Simulation summary

At the LAK on r2SCAN geometries level, an O atom (bonded to 1 In, 1 Ga and 2 Zn; 2.70 Å from the defect) at interstitial H (charge +1; as a hydroxyl; nearest metals Zn at 2.2 Å, Zn at 2.4 Å, Zn at 2.5 Å, Ga at 2.5 Å and In at 2.7 Å) in amorphous indium gallium zinc oxide with an atomic ratio of In:Ga:Zn = 1:1:2 (remark: such values missed their lab check; a learned potential made the glass) shows an oxygen-17 quadrupolar coupling C_Q of 3.05 MHz.

At the r2SCAN with semicore states level, an O atom (bonded to 3 In at 2.04 to 2.12 Å) in amorphous indium gallium zinc oxide with an atomic ratio of In:Ga:Zn = 3:1:2 (defect-free, melt-quenched sample 5) (remark: such values missed their lab check; a learned potential made the glass) shows an oxygen-17 quadrupolar coupling C_Q of 3.70 MHz.

According to LAK on r2SCAN geometries, an O atom (bonded to 3 Ga; to 3 Ga and 1 Zn without the defect; 1.67 Å from the defect) at interstitial H (charge -1; as a hydroxyl; nearest metals In at 2.6 Å, In at 2.6 Å, Ga at 2.7 Å, Ga at 2.8 Å and In at 2.8 Å) in low-density a-InGaZnO4 model with ρ = 5.24 g·cm⁻³ (remark: such values missed their lab check; a learned potential made the glass; metals trap two of the electrons, and in HSE06 such forms are almost never as stable as charge +1) has an oxygen-17 quadrupolar coupling C_Q of -2.92 MHz.

According to r²SCAN, an O atom (bonded to 2 In, 1 Ga and 1 Zn at 1.91 to 2.29 Å) in amorphous In-Ga-Zn oxide (In:Ga:Zn = 1:2:1) (defect-free, quenched sample 3) (remark: such values missed their lab check; a learned potential made the glass) has an oxygen-17 quadrupolar coupling C_Q of -3.96 MHz and an electric-field-gradient (EFG) asymmetry η of 0.67.

At the LAK on r2SCAN geometries level, an O atom (bonded to 4 In; 2.78 Å from the defect) at interstitial H (charge -1; as H on metal; nearest metals In at 1.8 Å, In at 2.1 Å, In at 3.1 Å, In at 3.5 Å and In at 3.7 Å) in In-Ga-O in the amorphous phase (In:Ga at. ratio 3:1) (remark: such values missed their lab check; a learned potential made the glass; usually not the lowest form at this charge) shows an oxygen-17 quadrupolar coupling C_Q of 1.83 MHz.

At the HSE06 on r2SCAN geometries level, an O atom (bonded to 4 In; 3.34 Å from the defect) at an O vacancy holding one H (charge +1; as H on metal; the missing O was bonded to 3 In; nearest metals In at 1.9 Å, In at 2.2 Å, In at 2.8 Å, In at 3.3 Å and In at 3.6 Å) in amorphous indium gallium zinc oxide with an atomic ratio of In:Ga:Zn = 10:1:1 (remark: such values missed their lab check; a learned potential made the glass; the sign means little, as η is near 1) shows an oxygen-17 quadrupolar coupling C_Q of 2.42 MHz.

According to LAK on r2SCAN geometries, an O atom (bonded to 2 Ga and 2 Zn at 1.84 to 2.08 Å) in amorphous indium gallium zinc oxide with an atomic ratio of In:Ga:Zn = 2:1:3 (defect-free, melt-quenched sample 1) (remark: such values missed their lab check; a learned potential made the glass) has an oxygen-17 quadrupolar coupling C_Q of 1.87 MHz.

At the LAK on r2SCAN geometries level, an O atom (bonded to 4 In; 3.27 Å from the defect) at an O vacancy (charge +2; the missing O was bonded to 3 In; nearest metals In at 2.5 Å, In at 2.7 Å, In at 2.8 Å, In at 2.9 Å and In at 3.6 Å) in glassy In2O3 (remark: such values missed their lab check; a learned potential made the glass) shows an oxygen-17 quadrupolar coupling C_Q of -2.05 MHz.